Relaxed structures from a DFT study of interstitial H in amorphous In-Si-Zn oxide (In:Si:Zn = 3:1:2)

They can include metastable forms and reference structures, such as a clean host or a free molecule. Learned potentials proposed many of the starting structures, and made any amorphous part.

A periodic cell (HIn30O85Si10Zn20, net moment 1 μB), relaxed in r2SCAN:
146
Lattice="12.2445 0 0 0 12.2445 0 0 0 12.2445" pbc="T T T"
Zn 4.802 10.762 0.147
O 11.584 0.937 0.341
Zn 0.943 5.149 0.268
O 6.317 6.984 0.521
O 3.584 7.33 0.511
In 8.209 3.46 0.708
O 8.783 5.434 0.697
O 0.988 11.207 0.735
Zn 9.515 12.237 0.669
Si 2.072 7.88 0.8
In 7.115 8.999 0.847
O 7.944 11.01 0.782
O 4.041 4.423 1.011
In 2.68 0.288 1.144
O 4.831 0.341 1.125
O 0.197 3.501 1.072
O 6.418 2.626 1.369
O 1.128 6.702 1.448
O 10.527 7.613 1.466
In 4.922 6.208 1.84
O 5.344 9.901 1.805
O 2.123 9.039 1.931
In 8.82 6.679 2.311
O 10.386 11.846 2.396
O 2.619 1.916 2.634
In 4.499 2.978 2.579
Zn 0.932 2.792 2.776
O 7.978 8.668 2.78
Zn 7.494 1.704 2.921
O 8.644 3.331 2.881
Zn 0.779 10.181 2.86
In 11.856 7.311 3.007
O 3.338 11.521 3.029
In 5.554 11.764 3.085
In 9.181 10.322 3.167
O 5.438 4.706 3.322
In 3.791 9.357 3.263
O 11.396 1.935 3.373
O 0.608 12.051 3.433
O 7.746 12.064 3.404
Si 11.301 0.327 3.563
O 4.745 7.458 3.555
O 5.627 1.596 3.679
O 0.286 4.321 3.736
O 11.336 9.332 3.651
O 10.237 5.999 3.832
O 7.537 6.309 3.946
In 10.441 3.774 3.96
Zn 7.21 4.389 4.054
O 2.826 4.94 4.062
Zn 6.46 8.266 4.361
O 2.097 9.603 4.475
In 2.289 0.397 4.59
Si 1.356 5.163 4.618
O 0.862 6.755 4.567
O 5.429 10.077 4.593
Zn 4.401 5.817 4.71
O 10.673 12.025 4.95
O 8.884 10.117 5.32
Zn 8.512 12.135 5.335
Zn 6.109 2.023 5.528
O 7.632 3.285 5.545
In 8.896 6.76 5.479
O 3.995 0.343 5.768
In 10.956 9.934 5.8
O 1.695 2.015 5.92
O 10.537 3.56 5.993
Si 1.871 9.779 6.042
O 6.71 0.303 6.074
O 4.737 3.268 6.084
O 1.097 4.885 6.227
O 7.151 7.908 6.196
O 10.426 7.846 6.365
O 1.569 11.346 6.379
O 0.511 9.03 6.484
In 5.161 11.021 6.478
O 4.844 5.907 6.573
In 0.219 6.962 6.619
In 0.05 2.931 6.901
O 3.18 9.206 6.859
Zn 7.936 9.529 6.962
O 9.152 0.526 7.091
In 3.455 1.836 7.129
Si 4.854 4.42 7.228
In 8.741 3.655 7.251
O 8.549 5.815 7.323
Zn 6.607 6.571 7.675
O 11.08 10.887 7.795
O 11.776 1.079 7.853
O 6.7 10.633 7.939
Si 10.434 0.151 7.974
In 7.147 0.415 8.146
O 6.206 4.462 8.131
Zn 2.09 5.161 8.056
O 1.817 7.004 8.115
O 3.589 3.974 8.21
O 11.556 6.254 8.324
O 5.169 1.463 8.437
O 4.091 10.904 8.425
In 0.983 11.801 8.384
In 9.77 7.263 8.5
Si 3.286 9.492 8.503
O 10.189 3.391 8.708
O 0.865 3.743 8.748
O 8.89 9.131 8.661
O 7.844 2.232 8.8
O 2.481 1.02 8.885
O 1.763 9.838 9.061
O 3.862 8.348 9.428
O 9.888 0.123 9.532
O 6.674 7.239 9.586
Zn 4.289 0.102 9.738
In 6.082 3.043 9.664
In 11.367 4.728 9.746
In 0.809 7.663 9.765
Zn 10.36 10.314 9.901
In 2.174 2.709 10.04
O 11.185 8.557 10.041
Zn 7.446 9.035 9.968
In 9.489 2.123 10.199
O 9.578 6.032 10.236
H 8.11 10.658 10.191
O 0.43 11.663 10.474
O 6.153 0.51 10.641
O 4.873 5.458 10.888
O 4.38 2.875 11.05
O 11.474 2.939 10.971
O 7.449 3.938 11.004
In 4.924 7.557 10.96
O 12.21 6.116 11.124
Zn 1.913 10.344 11.074
O 2.362 4.517 11.21
In 7.649 6.05 11.159
O 5.945 9.529 11.299
Zn 7.296 11.48 11.347
O 3.371 11.532 11.396
Si 3.941 4.391 11.625
O 8.458 8.175 11.623
O 1.539 8.497 11.623
In 10.464 7.403 11.674
O 1.611 1.811 11.868
O 10.65 10.879 11.893
Si 12.037 11.704 11.969
O 8.858 1.64 12.115
Zn 5.713 1.573 12.2
Si 0.086 2.334 12.197

A periodic cell (HIn30O85Si10Zn20, net moment 1 μB), relaxed in HSE06:
146
Lattice="12.2445 0 0 0 12.2445 0 0 0 12.2445" pbc="T T T"
Zn 4.808 10.765 0.155
O 11.597 0.968 0.349
Zn 0.957 5.172 0.266
O 6.284 7.018 0.511
O 3.573 7.345 0.519
In 8.214 3.449 0.71
O 8.703 5.426 0.732
O 7.933 10.999 0.67
O 1.046 11.266 0.702
Zn 9.486 12.213 0.656
Si 2.069 7.903 0.816
In 7.121 9.018 0.855
O 4.059 4.421 1.002
O 4.83 0.356 1.139
O 0.226 3.515 1.065
In 2.704 0.298 1.162
O 6.439 2.598 1.354
O 1.122 6.729 1.456
O 10.536 7.545 1.457
In 4.914 6.215 1.827
O 5.351 9.915 1.818
O 2.128 9.062 1.944
In 8.822 6.683 2.32
O 10.38 11.84 2.401
In 4.537 2.959 2.533
O 2.637 1.931 2.604
Zn 0.939 2.8 2.77
O 8.013 8.682 2.758
Zn 7.509 1.687 2.913
O 8.654 3.32 2.889
In 11.832 7.288 3.017
Zn 0.792 10.141 2.957
O 3.35 11.53 3.052
In 5.56 11.768 3.088
In 9.191 10.327 3.195
O 5.426 4.706 3.3
In 3.805 9.367 3.266
O 11.407 1.917 3.388
O 0.613 12.032 3.444
O 7.744 12.045 3.395
O 4.741 7.463 3.541
Si 11.305 0.31 3.564
O 5.639 1.6 3.668
O 11.328 9.301 3.666
O 0.271 4.311 3.753
O 10.216 5.982 3.844
O 7.54 6.332 3.946
In 10.439 3.75 3.972
Zn 7.21 4.408 4.03
O 2.789 4.968 4.081
Zn 6.444 8.254 4.374
O 2.122 9.582 4.5
In 2.285 0.386 4.606
Si 1.324 5.167 4.637
O 0.807 6.747 4.59
O 5.428 10.085 4.605
Zn 4.38 5.818 4.696
O 10.679 11.993 4.945
O 8.882 10.113 5.329
Zn 8.5 12.124 5.344
Zn 6.119 2.07 5.509
In 8.887 6.757 5.488
O 7.634 3.336 5.551
O 3.983 0.347 5.776
In 10.939 9.924 5.819
O 1.691 1.995 5.933
O 10.546 3.517 5.994
O 6.707 0.348 6.062
O 4.721 3.272 6.089
Si 1.87 9.765 6.062
O 1.069 4.886 6.241
O 7.145 7.892 6.201
O 10.408 7.845 6.377
O 1.577 11.332 6.385
O 0.496 9.03 6.474
In 5.176 11.057 6.466
O 4.819 5.904 6.563
In 0.199 6.971 6.641
In 0.056 2.916 6.907
O 3.159 9.177 6.886
Zn 7.908 9.518 6.968
O 9.158 0.523 7.097
In 3.462 1.842 7.123
In 8.766 3.656 7.243
Si 4.826 4.427 7.226
O 8.55 5.805 7.32
Zn 6.598 6.543 7.681
O 11.077 10.887 7.815
O 11.772 1.07 7.858
O 6.712 10.69 7.906
Si 10.428 0.148 7.987
In 7.138 0.461 8.12
O 6.168 4.474 8.135
Zn 2.057 5.162 8.058
O 3.561 3.983 8.199
O 1.773 7.007 8.151
O 11.522 6.23 8.311
O 5.169 1.488 8.43
O 4.109 10.9 8.402
In 1.004 11.83 8.372
In 9.758 7.238 8.505
Si 3.285 9.506 8.513
O 8.859 9.089 8.646
O 10.176 3.398 8.723
O 7.843 2.256 8.788
O 0.85 3.73 8.755
O 2.485 1.038 8.872
O 1.772 9.883 9.068
O 9.879 0.131 9.542
O 3.844 8.379 9.467
O 6.658 7.182 9.609
Zn 4.307 0.102 9.722
In 6.083 3.059 9.655
In 11.361 4.729 9.747
In 0.816 7.665 9.808
In 2.194 2.727 10.026
O 11.192 8.551 10.048
Zn 7.484 8.921 10.003
Zn 10.589 10.388 9.952
H 8.156 10.572 9.95
In 9.475 2.131 10.2
O 9.57 6.037 10.254
O 0.37 11.643 10.453
O 6.187 0.495 10.6
O 4.866 5.469 10.897
O 4.389 2.884 11.032
O 11.431 2.978 10.997
O 7.436 3.929 11.011
In 4.923 7.555 10.964
O 12.207 6.121 11.116
Zn 1.92 10.375 11.081
O 2.373 4.521 11.21
In 7.635 6.028 11.18
Zn 7.262 11.353 11.211
O 5.978 9.543 11.288
O 3.396 11.543 11.389
Si 3.949 4.389 11.62
O 1.537 8.521 11.64
In 10.458 7.404 11.669
O 8.458 8.145 11.651
O 1.586 1.827 11.811
O 10.699 10.889 11.945
Si 12.063 11.748 11.989
O 8.89 1.664 12.12
Zn 5.772 1.514 12.183
Si 0.084 2.362 12.182

A periodic cell (HIn30O85Si10Zn20, charge -1), relaxed in r2SCAN:
146
Lattice="12.2445 0 0 0 12.2445 0 0 0 12.2445" pbc="T T T"
Zn 6.496 0.982 0.237
Zn 4.807 10.818 0.196
O 11.566 0.98 0.344
Zn 0.932 5.182 0.261
O 3.593 7.334 0.544
O 6.36 7.024 0.582
O 7.591 11.288 0.584
Zn 9.369 12.136 0.63
In 8.288 3.475 0.74
O 8.806 5.453 0.672
Si 2.079 7.884 0.819
In 7.098 9.124 0.841
O 0.96 11.235 0.757
O 4.091 4.38 0.972
In 2.694 0.312 1.135
O 0.192 3.534 1.075
O 4.859 0.445 1.199
O 6.584 2.513 1.4
O 1.119 6.717 1.459
O 10.524 7.654 1.454
In 4.938 6.177 1.841
O 5.319 9.92 1.847
O 2.115 9.044 1.95
In 8.782 6.745 2.252
In 4.636 2.821 2.37
O 10.37 11.863 2.351
O 2.634 1.92 2.598
O 8.006 8.747 2.738
Zn 0.966 2.822 2.756
O 8.696 3.343 2.905
Zn 0.785 10.197 2.868
Zn 7.592 1.689 3.033
In 11.833 7.319 3.003
O 3.319 11.518 3.028
In 5.56 11.753 3.131
O 5.443 4.621 3.271
In 3.78 9.343 3.284
In 9.275 10.316 3.257
O 11.409 1.947 3.369
O 7.78 12.027 3.429
O 0.59 12.055 3.437
Si 11.283 0.338 3.53
O 4.735 7.426 3.566
O 5.672 1.573 3.7
O 0.306 4.337 3.735
O 11.339 9.344 3.676
O 10.212 6.009 3.78
O 7.514 6.323 3.882
In 10.476 3.798 3.96
Zn 7.212 4.386 4.022
O 2.827 4.991 4.075
Zn 6.416 8.244 4.36
O 2.091 9.613 4.506
In 2.281 0.417 4.567
Si 1.361 5.196 4.62
O 0.843 6.778 4.562
O 5.41 10.061 4.62
Zn 4.455 5.726 4.71
O 10.634 12.004 4.902
In 8.878 6.745 5.431
O 8.895 10.093 5.364
Zn 8.501 12.117 5.358
Zn 6.091 2.02 5.544
O 7.623 3.277 5.52
O 3.977 0.323 5.756
O 1.7 2.036 5.896
In 10.946 9.92 5.869
O 10.541 3.567 5.992
O 6.696 0.294 6.075
O 4.732 3.248 6.119
Si 1.863 9.81 6.071
O 1.09 4.91 6.228
O 7.131 7.86 6.16
O 10.457 7.787 6.286
O 1.551 11.372 6.403
O 0.513 9.048 6.527
In 5.129 11.015 6.504
O 4.897 5.856 6.586
In 0.221 6.973 6.618
In 0.065 2.956 6.897
O 3.179 9.251 6.891
Zn 7.881 9.482 6.944
O 9.158 0.536 7.097
In 3.439 1.811 7.126
In 8.724 3.614 7.239
Si 4.856 4.381 7.282
O 8.518 5.769 7.264
Zn 6.597 6.52 7.676
O 11.793 1.103 7.813
O 11.079 10.919 7.824
O 6.671 10.609 7.924
Si 10.445 0.196 7.987
In 7.131 0.393 8.137
Zn 2.067 5.194 8.073
O 1.799 7.034 8.128
O 3.533 3.983 8.198
O 6.173 4.389 8.223
O 11.56 6.252 8.328
O 5.147 1.428 8.411
In 9.747 7.181 8.431
In 0.974 11.822 8.421
O 8.926 9.023 8.517
Si 3.28 9.518 8.544
O 4.08 10.928 8.489
O 10.16 3.408 8.71
O 7.827 2.208 8.787
O 0.841 3.767 8.766
O 2.459 1.04 8.893
O 1.755 9.857 9.1
O 3.85 8.344 9.433
O 9.953 0.204 9.548
O 6.669 7.185 9.586
Zn 4.272 0.156 9.79
In 6.07 2.908 9.764
In 11.34 4.738 9.757
In 0.788 7.7 9.781
Zn 7.606 8.885 9.938
Zn 10.329 10.348 9.915
In 2.225 2.78 10.021
O 11.179 8.605 10.072
H 8.371 10.569 10.094
In 9.433 2.157 10.217
O 9.533 6.05 10.226
O 0.398 11.662 10.508
O 6.167 0.536 10.611
O 4.262 2.968 10.905
O 4.926 5.521 10.946
Zn 7.19 11.198 10.89
O 11.359 3.007 11.03
O 7.491 3.883 11.021
In 4.941 7.611 10.975
O 12.172 6.145 11.126
Zn 1.887 10.375 11.125
O 2.354 4.654 11.21
In 7.594 6.001 11.163
O 5.893 9.557 11.304
O 3.352 11.571 11.459
Si 3.935 4.442 11.588
O 1.559 8.508 11.641
In 10.437 7.42 11.658
O 8.449 8.216 11.664
O 1.565 1.882 11.807
O 10.615 10.897 11.932
Si 11.997 11.738 12.003
O 8.799 1.618 12.132
Si 0.052 2.376 12.186

A periodic cell (HIn30O85Si10Zn20, charge -1), relaxed in HSE06:
146
Lattice="12.2445 0 0 0 12.2445 0 0 0 12.2445" pbc="T T T"
Zn 6.523 0.957 0.218
Zn 0.948 5.217 0.245
Zn 4.841 10.807 0.195
O 11.556 1.024 0.334
O 6.346 7.043 0.577
O 3.594 7.363 0.555
O 7.617 11.267 0.577
Zn 9.386 12.139 0.63
In 8.269 3.457 0.734
O 8.728 5.431 0.699
O 1.005 11.313 0.726
Si 2.087 7.915 0.834
In 7.107 9.121 0.85
O 4.106 4.399 0.963
O 0.206 3.563 1.056
In 2.745 0.275 1.179
O 4.902 0.386 1.203
O 6.569 2.501 1.389
O 10.547 7.569 1.434
O 1.125 6.748 1.462
In 4.938 6.196 1.828
O 5.334 9.912 1.873
O 2.124 9.077 1.964
In 8.794 6.742 2.247
In 4.645 2.844 2.362
O 10.376 11.849 2.364
O 2.663 1.941 2.514
Zn 0.979 2.819 2.719
O 8.056 8.75 2.71
O 8.705 3.325 2.895
Zn 7.579 1.686 3.026
In 11.814 7.288 3.008
Zn 0.786 10.145 2.972
O 3.338 11.531 3.071
In 5.577 11.75 3.136
O 5.437 4.639 3.257
In 3.795 9.353 3.292
In 9.277 10.322 3.275
O 11.428 1.92 3.367
O 7.778 12.026 3.438
Si 11.297 0.316 3.537
O 0.604 12.028 3.455
O 4.724 7.431 3.558
O 5.66 1.579 3.688
O 0.302 4.31 3.739
O 11.328 9.306 3.683
O 10.2 5.976 3.778
In 10.482 3.768 3.946
O 7.523 6.34 3.869
Zn 7.221 4.402 3.993
O 2.801 4.985 4.085
Zn 6.392 8.226 4.383
O 2.114 9.597 4.535
In 2.268 0.372 4.621
Si 1.339 5.181 4.628
O 0.81 6.755 4.57
O 5.412 10.065 4.638
Zn 4.427 5.732 4.695
O 10.647 11.974 4.901
In 8.868 6.735 5.422
O 8.887 10.095 5.369
Zn 8.489 12.109 5.376
Zn 6.093 2.054 5.526
O 7.626 3.3 5.505
O 3.967 0.31 5.785
O 1.703 2.008 5.909
In 10.919 9.903 5.893
O 10.558 3.51 5.967
O 6.69 0.331 6.081
O 4.717 3.247 6.136
Si 1.858 9.788 6.097
O 1.069 4.9 6.231
O 7.124 7.835 6.162
O 10.443 7.773 6.256
O 1.551 11.35 6.419
O 0.492 9.041 6.516
In 5.154 11.035 6.506
O 4.854 5.859 6.574
In 0.192 6.97 6.62
In 0.072 2.939 6.896
O 3.161 9.226 6.92
Zn 7.868 9.458 6.954
O 9.162 0.557 7.097
In 3.45 1.808 7.131
In 8.763 3.585 7.2
O 8.508 5.729 7.23
Si 4.815 4.396 7.279
Zn 6.587 6.493 7.684
O 11.796 1.091 7.805
O 11.054 10.923 7.837
O 6.697 10.65 7.903
Si 10.439 0.203 7.992
In 7.12 0.425 8.137
Zn 2.019 5.199 8.075
O 3.494 3.994 8.189
O 6.117 4.429 8.231
O 1.735 7.038 8.152
O 11.506 6.196 8.276
O 5.146 1.451 8.427
In 9.713 7.111 8.407
In 0.987 11.85 8.422
O 8.915 8.936 8.483
O 4.108 10.917 8.481
Si 3.281 9.528 8.558
O 10.151 3.402 8.703
O 7.811 2.239 8.762
O 0.816 3.752 8.769
O 2.468 1.054 8.88
O 1.766 9.896 9.11
O 9.943 0.236 9.548
O 3.826 8.357 9.464
O 6.68 7.171 9.606
In 6.066 2.945 9.744
In 11.327 4.738 9.747
Zn 4.297 0.149 9.793
In 0.805 7.729 9.817
In 2.248 2.809 9.992
Zn 7.683 8.837 9.965
Zn 10.438 10.401 9.958
O 11.202 8.62 10.091
H 8.426 10.524 10.088
In 9.393 2.179 10.209
O 9.531 6.05 10.239
O 0.371 11.672 10.486
O 6.208 0.501 10.582
O 4.27 2.996 10.891
Zn 7.223 11.161 10.881
O 7.489 3.879 11.012
O 4.934 5.542 10.954
In 4.958 7.623 10.973
O 11.238 3.081 11.084
O 12.181 6.157 11.094
Zn 1.889 10.414 11.136
O 2.371 4.682 11.199
In 7.593 5.995 11.18
O 5.912 9.547 11.317
O 3.375 11.583 11.472
Si 3.941 4.463 11.583
In 10.448 7.423 11.639
O 1.487 1.937 11.696
O 8.467 8.19 11.7
O 1.567 8.54 11.659
O 10.66 10.928 11.955
Si 12.024 11.798 12.001
O 8.77 1.611 12.123
Si 0.013 2.43 12.154

A periodic cell (In30O85Si10Zn20), relaxed in r2SCAN:
145
Lattice="12.2445 0 0 0 12.2445 0 0 0 12.2445" pbc="T T T"
Zn 4.801 10.805 0.137
Zn 6.516 0.945 0.167
O 7.592 11.278 0.25
O 11.551 0.923 0.304
Zn 0.907 5.145 0.296
O 6.362 7.037 0.55
Zn 9.363 12.113 0.527
O 3.604 7.322 0.56
O 8.753 5.454 0.733
O 0.978 11.202 0.651
In 8.255 3.467 0.758
Si 2.081 7.867 0.8
In 7.125 9.152 0.786
O 4.101 4.353 0.966
In 2.68 0.302 1.076
O 0.163 3.482 1.066
O 4.844 0.442 1.15
O 6.592 2.432 1.402
O 1.112 6.711 1.445
O 10.513 7.615 1.454
In 4.961 6.164 1.822
O 5.338 9.935 1.792
O 2.093 9.045 1.913
In 8.745 6.759 2.302
O 10.317 11.842 2.285
In 4.65 2.79 2.355
O 2.614 1.896 2.6
O 8.041 8.775 2.668
Zn 0.941 2.812 2.753
O 8.651 3.36 2.936
Zn 0.779 10.156 2.901
In 11.814 7.29 2.998
O 3.303 11.499 2.994
Zn 7.591 1.682 3.061
In 5.53 11.745 3.063
O 5.455 4.609 3.248
In 3.767 9.321 3.216
In 9.278 10.307 3.3
O 11.371 1.927 3.352
O 0.554 12.033 3.372
O 7.747 11.995 3.431
Si 11.242 0.315 3.46
O 4.71 7.413 3.559
O 5.673 1.532 3.709
O 0.26 4.346 3.7
O 11.312 9.315 3.701
O 10.166 6.038 3.819
In 10.445 3.802 3.944
O 7.461 6.372 3.995
Zn 7.179 4.382 4.111
O 2.781 4.942 4.059
In 2.239 0.472 4.49
O 2.078 9.577 4.471
Si 1.321 5.178 4.61
O 0.824 6.769 4.561
Zn 6.29 8.18 4.55
O 5.357 10.034 4.594
Zn 4.408 5.676 4.668
O 10.583 11.937 4.819
Zn 8.463 12.075 5.361
O 7.56 3.164 5.545
In 8.857 6.835 5.479
O 8.847 10.07 5.468
Zn 6.019 1.891 5.581
O 3.944 0.441 5.681
O 1.61 2.039 5.882
In 10.934 9.908 5.867
O 4.733 3.268 6.048
O 10.494 3.58 5.972
Si 1.852 9.81 6.031
O 6.626 0.07 6.181
O 1.043 4.895 6.215
O 7.105 7.998 6.341
O 1.566 11.381 6.343
O 10.449 7.808 6.362
In 4.943 11.035 6.377
O 4.902 5.87 6.525
O 0.518 9.055 6.532
In 0.22 6.973 6.62
O 3.207 9.289 6.832
In 12.229 2.959 6.918
O 9.128 0.598 7.039
In 3.368 1.905 7.081
In 8.706 3.629 7.224
Si 4.859 4.394 7.22
Zn 7.912 9.602 7.182
O 8.512 5.792 7.274
Zn 6.577 6.507 7.705
O 11.731 1.096 7.843
O 11.034 10.926 7.792
Si 10.371 0.192 7.972
Zn 2.054 5.169 8.03
O 3.532 3.985 8.131
O 1.824 7.022 8.099
In 7.109 0.507 8.174
O 6.154 4.423 8.19
O 5.127 1.496 8.319
O 11.583 6.216 8.334
O 4.319 10.864 8.399
In 0.954 11.84 8.358
In 9.774 7.156 8.468
Si 3.359 9.527 8.492
O 10.188 3.403 8.68
O 9.04 9.052 8.698
O 7.122 10.745 8.672
O 7.825 2.315 8.782
O 0.854 3.742 8.756
O 2.472 1.022 8.853
O 1.877 9.967 9.043
O 3.887 8.328 9.368
O 9.798 0.15 9.512
O 6.66 7.129 9.605
Zn 4.268 0.203 9.706
In 6.036 2.965 9.757
In 11.354 4.71 9.772
In 0.845 7.588 9.797
Zn 10.421 10.275 9.83
Zn 7.574 8.807 9.935
In 2.195 2.74 10.03
O 11.29 8.558 10.078
In 9.437 2.157 10.196
O 9.545 6.039 10.262
O 0.356 11.645 10.42
O 6.151 0.651 10.527
Zn 7.005 11.145 10.606
O 4.219 2.954 10.879
O 4.86 5.501 10.921
O 11.401 2.947 10.986
In 4.912 7.576 10.96
O 7.439 3.902 11.055
O 12.175 6.104 11.144
Zn 1.894 10.369 11.065
O 2.308 4.61 11.236
In 7.606 5.996 11.196
O 5.886 9.509 11.242
O 3.382 11.564 11.367
Si 3.894 4.417 11.588
O 8.483 8.273 11.625
O 1.621 8.478 11.593
In 10.464 7.437 11.663
O 1.572 1.825 11.825
O 10.605 10.851 11.844
Si 11.988 11.696 11.93
O 8.826 1.646 12.115
Si 0.047 2.322 12.18

A periodic cell (HIn30O85Si10Zn20, charge +1), relaxed in r2SCAN:
146
Lattice="12.2445 0 0 0 12.2445 0 0 0 12.2445" pbc="T T T"
Zn 6.377 1.218 0.026
Zn 5.02 11.06 0.066
O 11.469 0.938 0.304
Zn 0.923 5.123 0.306
O 6.332 6.952 0.532
O 3.585 7.245 0.5
Zn 9.418 12.178 0.618
In 8.355 3.471 0.741
O 8.95 5.454 0.689
Si 2.101 7.858 0.806
O 0.95 11.239 0.795
In 7.062 9.038 0.936
O 4.034 4.364 0.972
O 0.126 3.499 1.113
In 2.682 0.305 1.159
O 4.833 0.636 1.222
O 6.561 2.616 1.329
O 8.249 10.77 1.285
O 1.111 6.71 1.459
O 10.501 7.834 1.545
O 5.357 10.066 1.732
In 4.929 6.14 1.837
O 2.201 9.02 1.927
In 4.575 2.838 2.357
In 8.768 6.593 2.366
In 9.794 9.775 2.38
O 10.438 11.82 2.402
H 7.972 11.635 2.53
O 2.592 1.908 2.64
Zn 0.922 2.793 2.791
O 8.024 8.528 2.829
O 8.706 3.419 2.9
Zn 0.947 10.22 2.897
Zn 7.488 1.882 3.007
In 11.917 7.245 3.025
O 3.312 11.529 3.037
In 5.458 11.862 3.123
In 3.868 9.347 3.23
O 5.442 4.632 3.261
O 7.654 12.208 3.313
O 11.397 1.922 3.412
O 4.847 7.471 3.512
O 0.622 12.045 3.509
Si 11.3 0.302 3.587
O 11.499 9.293 3.624
O 5.625 1.665 3.711
O 0.321 4.339 3.767
O 10.276 6.033 3.804
In 10.487 3.792 3.99
O 2.848 4.985 4.103
O 7.557 6.237 4.068
Zn 7.133 4.374 4.165
Zn 6.573 8.331 4.375
O 2.201 9.61 4.504
In 2.287 0.473 4.609
O 0.889 6.766 4.622
O 5.455 10.105 4.561
Si 1.386 5.175 4.672
Zn 4.454 5.822 4.671
O 10.679 12.024 4.989
Zn 8.585 11.954 5.226
In 8.915 6.836 5.515
O 8.891 10.043 5.458
Zn 6.079 1.993 5.553
O 7.636 3.217 5.577
O 4.01 0.364 5.805
In 10.947 9.957 5.771
O 6.741 0.229 5.962
O 1.699 2.044 5.976
O 10.544 3.621 6.021
O 4.748 3.249 6.127
Si 1.906 9.836 6.052
O 1.098 4.897 6.277
O 7.141 7.949 6.271
O 10.476 7.852 6.411
In 5.153 11.011 6.438
O 1.597 11.396 6.405
O 4.862 5.911 6.543
O 0.543 9.08 6.472
In 0.259 7.005 6.658
In 0.032 2.945 6.939
O 3.244 9.339 6.908
O 9.153 0.543 7.068
Zn 7.999 9.537 7.075
In 3.454 1.86 7.176
Si 4.845 4.442 7.226
In 8.744 3.707 7.259
O 8.585 5.857 7.35
Zn 6.629 6.563 7.689
O 11.094 10.905 7.821
O 11.748 1.102 7.909
Si 10.408 0.157 7.991
In 7.181 0.556 7.986
O 6.7 10.731 7.976
O 6.199 4.485 8.133
Zn 2.071 5.191 8.083
O 3.571 4.009 8.205
O 1.856 7.055 8.157
O 11.606 6.301 8.395
In 0.935 11.8 8.406
O 5.185 1.458 8.521
In 9.815 7.328 8.516
Si 3.29 9.502 8.568
O 4.191 10.887 8.642
O 10.157 3.379 8.721
O 0.809 3.785 8.794
O 8.895 9.209 8.81
O 2.443 1.035 8.913
O 7.779 2.283 8.857
O 1.786 9.871 9.108
O 3.943 8.353 9.43
O 9.825 0.098 9.541
O 6.694 7.113 9.637
In 6.019 3.149 9.719
Zn 5.871 10.6 9.71
In 11.287 4.744 9.774
In 0.788 7.624 9.812
Zn 4.117 0.364 9.908
Zn 10.424 10.34 9.917
In 2.116 2.762 10.05
O 11.189 8.558 10.097
In 9.413 2.096 10.21
O 9.552 6.091 10.238
Zn 7.663 8.758 10.171
O 0.358 11.609 10.512
O 5.966 0.012 10.845
O 4.234 2.863 10.93
O 4.906 5.367 10.87
O 7.514 3.894 11.046
In 4.938 7.463 10.965
O 11.235 3.019 11.093
Zn 1.897 10.358 11.144
O 2.319 4.598 11.221
In 7.661 5.985 11.21
O 12.155 6.105 11.194
O 5.987 9.413 11.232
O 3.311 11.583 11.521
Si 3.893 4.356 11.594
O 1.562 8.486 11.637
In 10.474 7.385 11.734
O 1.463 1.859 11.811
O 8.501 8.166 11.807
O 10.64 10.8 11.988
Si 11.995 11.696 12.023
O 8.646 1.533 12.106
Si 12.204 2.357 12.212
